compound  case  theory  remark  work function with the adsorbate [eV]
ruthenium (0001) bearing a complete H adlayer in the fcc positions  reacted F2 (split into HF (with H from the slab, with no bond to the surface) and F (on Ru)), surface concentration Γ = 0.99 nm⁻²  r2SCAN on r2SCAN+rVV10 geometries  other products may be lower  5.70
adsorbate-free Rh(111)  intact adsorbed Ru(EtCp)2, surface concentration Γ = 1.01 nm⁻²  r2SCAN on r2SCAN+rVV10 geometries  partly dissociated, with a bond stretched by over 18%  3.46
structurally distorted (100)-oriented cubic TaN with a bare surface  intact adsorbed MeOH, surface concentration Γ = 0.65 nm⁻²  r2SCAN on r2SCAN+rVV10 geometries  the thin slab distorts; the surface is metastable, as it has a lower form  2.85
clean CoSi2(111) with the surface stacking sequence Si/Co/Si  intact adsorbed SiH2I2, surface concentration Γ = 0.91 nm⁻²  r2SCAN on r2SCAN+rVV10 geometries  at best metastable, as a reacted form is lower  4.45
bare, unpassivated (100) TiN  intact adsorbed hexafluorobutadiene, surface concentration Γ = 0.86 nm⁻²  r2SCAN on r2SCAN+rVV10 geometries  partly dissociated, with a bond stretched by over 18%; at best metastable, as a reacted form is lower  4.29
0.5 ML O(3-fold hollow)/Mo(110)-(2×1)  adsorbed product of the step NH3 → NH2* + H* (NH3 dissociates at a bond to H), surface concentration Γ = 0.89 nm⁻²  r2SCAN on r2SCAN+rVV10 geometries  the product may have lower forms  4.84
bare RuAl(110)  reacted SiHMe3 (split into C2H6Si (on Ru), H (on Ru) and CH3 (on Ru)), coverage 1.00 per nm²  r2SCAN on r2SCAN+rVV10 geometries  other products may be lower  4.35
bare C54-TiSi2(001)  intact adsorbed AlCl3, coverage 0.64 per nm²  r2SCAN on r2SCAN+rVV10 geometries  the thin slab distorts; the surface is metastable, as it has a lower form; at best metastable, as a reacted form is lower; a bond of the surface opens  4.32
adsorbate-free Cu(111)  reacted SiCl4 (split into Cl3Si (on Cu) and Cl (on Cu)), surface concentration Γ = 1.14 nm⁻²  r2SCAN on r2SCAN+rVV10 geometries  other products may be lower  5.26
clean NiSi(010) slab (Miller indices referred to the Pnma cell with b shortest)  intact adsorbed hexafluoroacetylacetone (enol), surface concentration Γ = 0.89 nm⁻²  r2SCAN on r2SCAN+rVV10 geometries  the thin slab distorts; the surface is metastable, as it has a lower form  4.99
bare NiAl(110)  adsorbed atomic F, coverage 1.08 per nm²  r2SCAN on r2SCAN+rVV10 geometries  -  5.33
Ir(111), with a quarter layer of O in fcc hollows (2×2)  adsorbed product of the step RuCp2 → Ru(C5H5)* + C5H5*, coverage 0.98 per nm²  r2SCAN on r2SCAN+rVV10 geometries  the product may have lower forms  4.04
bare Co(0001)  intact adsorbed MoCl5, coverage 1.19 per nm²  r2SCAN on r2SCAN+rVV10 geometries  at best metastable, as a reacted form is lower  5.51
adsorbate-free W(110)  adsorbed product of the step HfCl4 → HfCl3* + Cl*, surface concentration Γ = 0.88 nm⁻²  r2SCAN on r2SCAN+rVV10 geometries  the product may have lower forms  4.84